DFT results

| Compound | Symmetry | Case | Method | Remark | Result |
|---|---|---|---|---|---|
| In3GaN3Sb | Cm | - | AM05 | doubtful: it includes the strain energy of another functional's geometry | formation energy 0.1 eV/atom |
| CsZnI3 | Cmc21 | at 3 GPa | DFT-LDA | - | volume 34 Å³/atom |
| InGa2Al3As4Sb2 | Cm | - | r2SCAN0 | - | theoretical band gap 1.7 eV |
| GeSb | Fm-3m | - | DFT (PBEsol) | - | electron-phonon coupling constant λ 0.932; electrons' mean free path at 300 K 7.061 nm |